Computed values

We ran DFT-r2SCAN on half-Heusler NbCoSb and found that its intraband plasma frequency is 3.02 eV, its root-mean-square Fermi velocity is 2.21 ×10⁵ m/s, its bulk resistivity × electron mean free path is 14.2 ×10⁻¹⁶ Ω m² and its degree of spin polarization of the current is 96 %.